Simulation summary

- ZnO (space group P63mc) doped with 2.6×10²¹ cm⁻³ Be (6.25% of the Zn sublattice), periodic array of neutral dopants, at the undoped r2SCAN lattice, no spin-orbit coupling: TASK on r2SCAN geometries (remark: not checked against measurements) free carriers per dopant in the host bands 0.00